Crystal & System & Functional & Remark & Result \\
\hline
combined attack of HF and H3O⁺ on a Ga(OH)2(H2O)-OGa(OH)2(H2O) cluster representing Ga2O3 with Ga–O bond rupture in aqueous medium & 3 additional explicit water molecules, 1 M preassociated etchant, incoming ligand binds to the metal first & r2SCAN-D4/SMD//B3LYP-D4 & this method missed its lab check; includes the metal's uptake of water; the metal may hold too few waters; forms with a further bridge, which can be much lower, were left out & complexation free energy at 25 °C (reactant complex minus separated reactants) -42.1 kJ mol⁻¹; ΔG of TS1 for Ga-F bond formation at 25 °C with respect to the separate reactants -16.4 kJ mol⁻¹; Gibbs free energy of the intermediate (bond intact, new non-water ligand on the metal) relative to the separated reactants at 25 °C -87.7 kJ mol⁻¹; free-energy change from the separated reactants to the second transition state (Ga–O bond scission accompanied by hydrogen transfer) at 25 °C -39.2 kJ mol⁻¹; product-complex free energy at 25 °C, referenced to the free reactants -52.9 kJ mol⁻¹ \\
aqueous cleavage of the Si-O bond of Si(OSi(OH)3)F2-OSi(OH)3 (a cluster model of SiO2) by HF with H3O⁺ & extra explicit H2O: 3, etchant: 1 mol/L, preassociated, mechanism: associative & r2SCAN-D4/SMD//B3LYP-D4 & this method missed its lab check & complexation free energy at 25 °C (reactant complex minus separated reactants) 12.0 kJ mol⁻¹; ΔG at 25 °C from the separated reactants to the first transition state (Si–F bond formation with hydrogen transfer) 42.8 kJ mol⁻¹; Gibbs energy change from the separated reactants to the first intermediate (adduct) at 25 °C 22.1 kJ mol⁻¹; Gibbs free energy of the second intermediate (adduct) relative to the separated reactants at 25 °C 37.4 kJ mol⁻¹; product-complex free energy at 25 °C, referenced to the free reactants 20.4 kJ mol⁻¹ \\
Si-N cleavage reaction in silicon nitride wet etching by aqueous OH⁻ (model cluster SiF3-N(SiH3)2) & 1 M etchant, 3 more waters treated explicitly, associative channel & DLPNO-CCSD(T)/CBS//B3LYP-D4 plus ωB97M-V/SMD solvation & this method missed its lab check & complexation free energy at 25 °C (reactant complex minus separated reactants) 37.8 kJ mol⁻¹; Gibbs energy change from the separated reactants to the first intermediate (adduct) at 25 °C -72.6 kJ mol⁻¹; ΔG(separated reactants → transition state 2) for forming the Si–O bond at 25 °C -29.1 kJ mol⁻¹; Gibbs free energy of the second intermediate (adduct) relative to the separated reactants at 25 °C -30.2 kJ mol⁻¹; Gibbs free energy at 25 °C of the 3rd activated complex (Si-N bond scission plus 2 hydrogen transfers) minus that of the isolated reactants 21.1 kJ mol⁻¹; product-complex free energy at 25 °C, referenced to the free reactants -94.6 kJ mol⁻¹ \\
Si–Si bond rupture in aqueous medium with HF2⁻ as the etching species (silicon represented by the cluster Si(OH)F2–SiH3) & 1 M etchant, 3 more waters treated explicitly, associative channel & ωB97M-V/SMD//B3LYP-D4 & this method missed its lab check & complexation free energy at 25 °C (reactant complex minus separated reactants) 19.8 kJ mol⁻¹; ΔG at 25 °C from the separated reactants to the first transition state (Si–F bond formation with hydrogen transfer) 23.0 kJ mol⁻¹; Gibbs energy change from the separated reactants to the first intermediate (adduct) at 25 °C -1.6 kJ mol⁻¹; relative free energy ΔG of transition state 2 (Si–F bond making accompanied by 3 H transfers) at 25 °C with the separated reactants taken as zero 34.6 kJ mol⁻¹; Gibbs free energy of the second intermediate (adduct) relative to the separated reactants at 25 °C -12.6 kJ mol⁻¹; Gibbs energy of the third transition state relative to the separated reactants (Si-Si breaks, 25 °C) 49.4 kJ/mol \\
aqueous cleavage of the Si-Si bond of SiH-Si under the dimer of a nine-atom cage cut from Si(100) and capped with H (a cluster model of silicon) by water & direct pathway with no adduct intermediate, in pure water, 3 extra water molecules treated explicitly & ωB97M-V/C-PCM//B3LYP-D4 & this method missed its lab check & complexation free energy at 25 °C (reactant complex minus separated reactants) 28.9 kJ mol⁻¹; Gibbs energy of the first transition state relative to the separated reactants (Si-O forms, Si-Si breaks and 2 H transfers, 25 °C) 142.0 kJ/mol; G_rel of the intermediate after bond scission and attachment of a new group to the center (25 °C, reference: separated reactants) 120.5 kJ mol⁻¹; G(TS2, 2 H transfers) − G(separated reactants) at 25 °C 120.1 kJ mol⁻¹; product-complex free energy at 25 °C, referenced to the free reactants -32.6 kJ mol⁻¹ \\
Si–N bond cleavage by HF together with H3O⁺ in the silicon nitride cluster model Si(NH2)F2-NH2 in aqueous solution & extra explicit H2O: 3, etchant: 1 mol/L, preassociated, mechanism: associative & ωB97M-V/SMD//B3LYP-D4 & this method missed its lab check & complexation free energy at 25 °C (reactant complex minus separated reactants) 15.1 kJ mol⁻¹; Gibbs energy change from the separated reactants to the first intermediate (adduct) at 25 °C -55.3 kJ mol⁻¹; Gibbs free energy of the second intermediate (adduct) relative to the separated reactants at 25 °C -58.6 kJ mol⁻¹; Gibbs energy of the third reaction intermediate (adduct) minus the summed Gibbs energies of the individual reactants at 25 °C -89.1 kJ mol⁻¹; ΔG(TS3, Si–O formation) vs. separated reactants at 25 °C -83.6 kJ mol⁻¹; Gibbs free energy change from the separated reactants to the fourth intermediate (an adduct) at 25 °C -142.7 kJ mol⁻¹ \\
the aqueous cleavage of the Si-N bond of Si(NH2)3-NH2 (a cluster model of silicon nitride) by H3PO4 & 3 further explicit waters, etchant at 1 mol/L, associative path & LC-ωPBE-D3(BJ)/SMD//B3LYP-D4 & this method missed its lab check & complexation free energy at 25 °C (reactant complex minus separated reactants) -19.2 kJ mol⁻¹; ΔG at 25 °C from the separated reactants to the first transition state (Si–O bond formation with hydrogen transfer) -2.1 kJ mol⁻¹; Gibbs energy change from the separated reactants to the first intermediate (adduct) at 25 °C -91.4 kJ mol⁻¹; Gibbs free energy of the second intermediate (adduct) relative to the separated reactants at 25 °C -91.0 kJ mol⁻¹; G(TS2, 2 H transfers) − G(separated reactants) at 25 °C -63.3 kJ mol⁻¹; Gibbs energy of the third reaction intermediate (adduct) minus the summed Gibbs energies of the individual reactants at 25 °C -74.7 kJ mol⁻¹ \\
HO2⁻-induced Si–O scission in SiF3-OSiH3 (a cluster mimicking SiO2) in aqueous medium via a pathway that preserves the reagent's O–O bond & 1 M etchant, 3 more waters treated explicitly, associative channel & LC-ωPBE-D3(BJ)/SMD//B3LYP-D4 & this method missed its lab check & complexation free energy at 25 °C (reactant complex minus separated reactants) 21.6 kJ mol⁻¹; Gibbs energy change from the separated reactants to the first intermediate (adduct) at 25 °C -56.4 kJ mol⁻¹; ΔG(separated reactants → transition state 2) for forming the Si–O bond at 25 °C -35.2 kJ mol⁻¹; Gibbs free energy of the second intermediate (adduct) relative to the separated reactants at 25 °C -44.7 kJ mol⁻¹; ΔG(separated reactants → TS3) at 25 °C with 3 H transfers in TS3 -20.2 kJ mol⁻¹; Gibbs energy of the third reaction intermediate (adduct) minus the summed Gibbs energies of the individual reactants at 25 °C -44.9 kJ mol⁻¹ \\
the aqueous cleavage of the Si-O bond of Si(CH3)(OH)2-OH (a cluster model of a low-k organosilicate) by H3PO4 & 3 further explicit waters, etchant at 1 mol/L, associative path & ωB97M-V/SMD//B3LYP-D4 & this method missed its lab check & complexation free energy at 25 °C (reactant complex minus separated reactants) 15.0 kJ mol⁻¹; ΔG at 25 °C from the separated reactants to the first transition state (Si–O bond formation with hydrogen transfer) 75.0 kJ mol⁻¹; Gibbs energy change from the separated reactants to the first intermediate (adduct) at 25 °C 47.5 kJ mol⁻¹; Gibbs free energy of the second intermediate (adduct) relative to the separated reactants at 25 °C 58.6 kJ mol⁻¹; product-complex free energy at 25 °C, referenced to the free reactants 6.7 kJ mol⁻¹ \\
hydrolytic Si–O scission aided by H3PO4(aq) in the Si(CH3)3-OSiH3 cluster representing a low-k SiCOH dielectric & 3 additional explicit water molecules, 1 M etchant, direct pathway without adduct formation & PBE0-D3(BJ)/SMD//B3LYP-D4 & this method missed its lab check & complexation free energy at 25 °C (reactant complex minus separated reactants) 16.2 kJ mol⁻¹; G(TS) − G(separated reactants) at 25 °C for forming Si-O, breaking Si-O and transferring 2 H 102.2 kJ mol⁻¹; product-complex free energy at 25 °C, referenced to the free reactants 26.1 kJ mol⁻¹ \\
Si-F hydrolysis of SiH2(SiH3)-F by H2O (halogen-etched Si cluster model, aqueous) & +3 explicit H2O, pure H2O, associative & LC-ωPBE-D3(BJ)/SMD//B3LYP-D4 & this method missed its lab check & complexation free energy at 25 °C (reactant complex minus separated reactants) 18.9 kJ mol⁻¹; Gibbs energy change from the separated reactants to the first intermediate (adduct) at 25 °C 16.5 kJ mol⁻¹; Gibbs free energy of the second intermediate (adduct) relative to the separated reactants at 25 °C 62.0 kJ mol⁻¹; product-complex free energy at 25 °C, referenced to the free reactants 26.5 kJ mol⁻¹ \\
aqueous cleavage of the Si-H bond of Si(BH3⁻)(SiH3)(OH)-H (a cluster model of silicon with boron) by HF2⁻ & 3 additional explicit water molecules, 1 M etchant, direct pathway without adduct formation & LC-ωPBE-D3(BJ)/SMD//B3LYP-D4 & this method missed its lab check; continuum solvation is poor at so high a charge & complexation free energy at 25 °C (reactant complex minus separated reactants) 30.3 kJ mol⁻¹; free energy barrier measured from the isolated reactants at 25 °C for forming Si–F and breaking Si–H with H transfer 102.6 kJ mol⁻¹; product-complex free energy at 25 °C, referenced to the free reactants -55.8 kJ mol⁻¹ \\